compound & system & functional & remark & core-level C 1s binding-energy shift (relative to C bonded to N and 3 C in gaseous SiH2(NHtBu)2) [eV] \\
\hline
clean (100) surface of silicon with p(2×2) ordering of buckled dimers & C atom (in C8H21N2Si; bonded to N and 3 C; C-N 1.48 Å, C-C 1.53 Å) of reacted SiH2(NHtBu)2 (split into C8H21N2Si (on Si) and H (on Si)), coverage 0.42 per nm² & PBEsol ΔSCF on r²SCAN+rVV10 geometries & not checked against measurements; other products may be lower & 0.07 \\